Computed values

Task: estimate the r2SCAN result for SrMg3Cu (#11).
Answer: states at the Fermi level 0.51 per eV per atom

Task: estimate the r2SCAN result for U2SeS (#166).
Answer: states at the Fermi level 0.57 per eV per atom

Q: What does r2SCAN give for Zr2Cr4Ni3C3 (C2/c)?
A: The states at the Fermi level is 0.59 per eV per atom.

Q: What does r2SCAN give for SrPdPtIn2 (#129)?
A: The states at the Fermi level is 0.48 per eV per atom.

Q: What does r2SCAN+rVV10 give for BaZnInBi2 (#12)?
A: The states at the Fermi level is 0.26 per eV per atom.

Q: What does r2SCAN+rVV10 give for K3Ga2As2 (#71)?
A: The states at the Fermi level is 0.27 per eV per atom.

Q: What does r2SCAN give for Ho2RhSi3 (#194)?
A: The states at the Fermi level is 0.25 per eV per atom.

Q: What does r2SCAN give for Fe5Ni3 (#69)?
A: The states at the Fermi level is 0.64 per eV per atom.